crystal	space group	case	functional	result
3C-SiC	F-43m	substitutional Ge impurity at the Si site (GeSi), 1-in-16 replacement	PET-OMAD-S (machine-learned potential)	substitutional energy 1.37 eV
tetragonal NiAg3 intermetallic	P4/mmm	(1 1 0) face, d_slab = 8.0 Å	DFT (LDA)	calculated band gap E_g 0.00 eV